First-principles data

crystal  symmetry  theory  result
Cu₂Sr₃O₄Cl₂  I4/mmm, tetragonal  r²SCAN+U  E_f -2.26 eV/atom
C₁₆H₁₂FNO₅S  P1̄, triclinic  r²SCAN+rVV10  C–H nearest-neighbor distance 1.08 angstrom; C–N nearest-neighbor distance 1.16 angstrom; C–O nearest-neighbor distance 1.21 angstrom; C–F nearest-neighbor distance 1.34 angstrom; shortest C–C bond length 1.38 angstrom; O–S nearest-neighbor distance 1.43 angstrom